Calculated properties

Formula & Symmetry & Case & Theory & Remark & Result \\
\hline
Sn2GeC & P-4m2 & - & WC & - & mean density of states in a window of roughly ±0.4 eV centred on E_F 0.191 states/eV per atom \\
intermetallic Hf2Pt9Ga & P4/mmm & - & HSE06 hybrid DFT & - & mean density of states in a window of roughly ±0.4 eV centred on E_F 0.298 states/eV per atom \\
SrRh2SiGe & I4mm & neutral missing Rh atom, 25-atom supercell & AM05 & - & mean density of states in a window of roughly ±0.4 eV centred on E_F 0.375 states/eV per atom \\
zirconium titanium niobium nitride Zr2Ti3NbN6 & Pm & neutral Zr-on-Ti antisite (site 2 of 3), 24-atom supercell & MVS & - & mean density of states in a window of roughly ±0.4 eV centred on E_F 0.361 states/eV per atom \\
manganese telluride Mn5Te6 & R-3 & - & r2SCAN meta-GGA & doubtful: it relaxed to a cell whose proportions differ from the given one's by over 8% & mean density of states in a window of roughly ±0.4 eV centred on E_F 0.389 states/eV per atom; electron spin polarization in an energy window around E_F 91.56 %; VRH shear modulus G 16.74 GPa; Young's modulus (Voigt–Reuss–Hill average) 45.18 GPa; second-order elastic constant C11 76.97 GPa; second-order elastic constant C12 37.45 GPa \\
barium scandium niobium oxide Ba3ScNb2O9 & P-3m1 & - & DFT (PBEsol) & - & mean density of states in a window of roughly ±0.4 eV centred on E_F 0.204 states/eV per atom \\
Sc3RuCo2Ga3 & P31m & - & HISS & doubtful: the run may have ended in a false, metastable or unconverged electronic or spin state & mean density of states in a window of roughly ±0.4 eV centred on E_F 0.539 states/eV per atom; electron spin polarization in an energy window around E_F -24.21 %; largest on-site spin moment 1.767 μB \\
L12 TiPd3 & - & Ni substitutional on Ti, site fraction 1/8 & r2SCAN meta-GGA & doubtful & mean density of states in a window of roughly ±0.4 eV centred on E_F 0.417 states/eV per atom \\
Sc3HfO6 & P21/m & - & HSE06 hybrid DFT & - & mean density of states in a window of roughly ±0.4 eV centred on E_F 0.071 states/eV per atom \\
zirconium niobium tin sulfide ZrNbSn2S8 & Pm & Ga substitutional on Sn (site 2 of 2), site fraction 1/8 & HSE06+D3(BJ) & - & mean density of states in a window of roughly ±0.4 eV centred on E_F 0.151 states/eV per atom \\
ordered W0.5Mo1.5CuAl5 & Cmmm & Nb substitutional on Mo (next to 12 Al), site fraction 1/6 & DFT (PBEsol) & - & mean density of states in a window of roughly ±0.4 eV centred on E_F 0.226 states/eV per atom \\
intermetallic Pd2AuZn & P4/mmm & - & BEEF-vdW & - & mean density of states in a window of roughly ±0.4 eV centred on E_F 0.262 states/eV per atom \\
Ti3CAs & Cmcm & - & mBEEF & - & mean density of states in a window of roughly ±0.4 eV centred on E_F 0.479 states/eV per atom \\
Hf4ZrC2N3 & I4mm & neutral missing Zr atom, 50-atom supercell & r²SCAN+SOC & - & mean density of states in a window of roughly ±0.4 eV centred on E_F 0.231 states/eV per atom \\
niobium platinum germanide NbPtGe & P21/m & neutral missing Nb atom (next to 5 Ge and 5 Pt), 36-atom supercell & MS0 & - & mean density of states in a window of roughly ±0.4 eV centred on E_F 0.492 states/eV per atom \\
Cr2AlC & R3m & - & OFR2 & - & mean density of states in a window of roughly ±0.4 eV centred on E_F 0.862 states/eV per atom \\
TaPt2SSe5 & Cm & neutral missing Pt atom (next to 1 S and 5 Se), 36-atom supercell & BEEF-vdW & - & mean density of states in a window of roughly ±0.4 eV centred on E_F 0.300 states/eV per atom \\
intermetallic RuCuAl4 & I4/mmm & Co substitutional on Ru, site fraction 1/4 & OFR2 & - & mean density of states in a window of roughly ±0.4 eV centred on E_F 0.470 states/eV per atom \\
intermetallic CaZrCu2 & P4/mmm & neutral missing Cu atom, 32-atom supercell & DFT (PBEsol) & - & mean density of states in a window of roughly ±0.4 eV centred on E_F 0.818 states/eV per atom \\
Mg3Y3PdGa2 & P31m & Ca substituting for Y, 1 in 9 & HSE12 & - & mean density of states in a window of roughly ±0.4 eV centred on E_F 0.552 states/eV per atom \\
Y6Sb5Se & C2/m & neutral missing Y atom (site 2 of 2), 36-atom supercell & r²SCAN+SOC & - & mean density of states in a window of roughly ±0.4 eV centred on E_F 0.164 states/eV per atom \\
HfZrSn & P31m & Nb substituting for Hf, 1 in 9 & SOGGA & - & mean density of states in a window of roughly ±0.4 eV centred on E_F 0.551 states/eV per atom \\
ordered InAs0.4Sb0.6 & C2/m & neutral Sb-on-In antisite (site 1 of 3), 30-atom supercell & HSE06 hybrid DFT & - & mean density of states in a window of roughly ±0.4 eV centred on E_F 0.420 states/eV per atom \\
antiperovskite Cr3PtN & - & S substitutional on N, site fraction 1/8 & r2SCAN meta-GGA & doubtful & mean density of states in a window of roughly ±0.4 eV centred on E_F 0.901 states/eV per atom; electron spin polarization in an energy window around E_F 42.60 %; largest on-site spin moment 2.687 μB \\
intermetallic MoCo3 & I4/mmm & Fe substitutional on Co (site 1 of 2), 16.7% Fe doping & PBEsol+SOC & - & mean density of states in a window of roughly ±0.4 eV centred on E_F 1.101 states/eV per atom; net magnetic moment of the simulation cell (spin only) 4.408 μB; largest on-site spin moment 2.063 μB; magnitude of the largest atomic orbital magnetic moment 0.058 μB \\
Pt4Ni3Al2 & C2/m & neutral Ni vacancy (next to 4 Al and 8 Pt), 36-atom cell & HSE06 hybrid DFT & - & mean density of states in a window of roughly ±0.4 eV centred on E_F 0.331 states/eV per atom; electron spin polarization in an energy window around E_F -1.09 %; net magnetic moment of the simulation cell (spin only) 10.65 μB; largest on-site spin moment 1.014 μB \\
titanium tantalum vanadium oxide TiTaV2O6 & R3 & W substitutional on vanadium (site 1 of 2), site fraction 1/8 & r²SCAN+rVV10 & doubtful: the average over energy may be far from the value at the Fermi level itself, and can even change the other way & mean density of states in a window of roughly ±0.4 eV centred on E_F 0.279 states/eV per atom \\
Ru2Al3 & I4/mmm & Ti substituting for Ru, 1 in 10 & HSE06 hybrid DFT & - & mean density of states in a window of roughly ±0.4 eV centred on E_F 0.190 states/eV per atom \\
Pt2Te3 & R-3c & Sb substituting for Pt, 1 in 12 & rev-vdW-DF2 & - & mean density of states in a window of roughly ±0.4 eV centred on E_F 0.521 states/eV per atom \\
intermetallic Ru2Pt2NiAl5 & P4/mmm & neutral Al-on-Pt antisite, 40-atom supercell & r2SCAN meta-GGA & - & mean density of states in a window of roughly ±0.4 eV centred on E_F 0.350 states/eV per atom \\
Zr4CuGa & I422 & neutral Ga-on-Zr antisite, 24-atom cell & HSE12s & - & mean density of states in a window of roughly ±0.4 eV centred on E_F 0.760 states/eV per atom \\
intermetallic Nb3Rh & Pm-3n & - & HSE06 hybrid DFT & - & mean density of states in a window of roughly ±0.4 eV centred on E_F 0.495 states/eV per atom \\